Simulation summary

Formula, Symmetry, Method, Remark, Result
InHf3N, "Cmcm, orthorhombic", r2SCAN+rVV10, -, α_sol (flat surface) 49 %; −ε′/ε″ (633 nm) 0.00; reflectance at 633 nm 50 %
SnCa2GeTe4, "Cm, monoclinic", r²SCAN, without LO-TO splitting, top zone-centre optical mode 172 cm-1
Tl2PoI6, "Fm-3m, cubic", r2SCAN+rVV10, -, enthalpy of formation -0.4 eV atom⁻¹
RhNiCa2H6, "Fm-3m, cubic", r²SCAN, -, ρ 4.52 g/cm3; E_compound − E_competing phases 8 meV/atom; atomization energy per atom 3.42 eV atom⁻¹; electronic DOS g(EF) 0.16 per eV per atom